When ilmenite-type MgSnO3 [R-3] is calculated with HSE06, the theoretical minimum direct energy gap is 4.593 eV.